Simulation summary

Formula, Case, Theory, Remark, Result
bare TiN (100) substrate, "surface Ti atom (bonded to 5 N, and to O of the adsorbate; 0.1 Å above the adsorbate-free surface's top heavy atom; one of 2 alike) beside the adsorbed product of the step MoO2Cl* → MoO2* + Cl* (earlier: MoO2Cl2 dissociates at its bond to Cl), adsorbate coverage of 0.86 per nm²", PBEsol ΔSCF on r2SCAN+rVV10 geometries, "its lab check passed, but had no case like this; its calibration, in a metal, may not carry over; the product may have lower forms", binding energy E_b of the titanium 2p3/2 level with respect to the Fermi energy after calibration to one experimental line 455.14 eV
"CoSi2(111) (bare, Si-Co-Si termination)", "Ti atom (in Cl3Ti; bonded to 3 Cl, and to 4 Si and 3 Co of the surface) of reacted TiCl4 (split into Cl3Ti (on Co and Si) and Cl (on Co and Si)), adsorbate coverage of 0.91 per nm²", r2SCAN ΔSCF on r2SCAN+rVV10 geometries, "its lab check passed, but had no case like this; its calibration, in a metal, may not carry over; other products may be lower; less sure for a transition metal in a compound", binding energy E_b of the titanium 2p3/2 level with respect to the Fermi energy after calibration to one experimental line 454.79 eV
bare C54-TiSi2(001), "surface Ti atom (bonded to H and 7 Si, and to N and Si of the adsorbate; 0.1 Å above the adsorbate-free surface's top heavy atom) beside reacted trisilylamine (split into H8NSi3 (on Si and Ti) and H (on Si and Ti)), coverage 0.64 per nm²", r2SCAN ΔSCF on r2SCAN+rVV10 geometries, "its lab check passed, but had no case like this; the thin slab distorts; the surface is metastable, as it has a lower form; its calibration, in a metal, may not carry over; other products may be lower", binding energy E_b of the titanium 2p3/2 level with respect to the Fermi energy after calibration to one experimental line 453.98 eV
clean anatase TiO2(101) surface, -, PBEsol ΔSCF on r2SCAN+rVV10 geometries, "its calibration, in a metal, may not carry over", BE(Ti 2p3/2) relative to E_vac for interior atoms ~6 Å beneath the surface (single-line experimental calibration) 462.98 eV